DFT results

bare C54-TiSi2(001), C atom (bonded to 3 F, and to Si of the surface) of intact adsorbed CF3, coverage 0.64 per nm² by PBEsol ΔSCF on r2SCAN+rVV10 geometries (remark: its lab check passed, but had no case like this; the thin slab distorts; the surface is metastable, as it has a lower form) -> core-level C 1s binding energy (from the Fermi level, calibrated to one measured line) 290.53 eV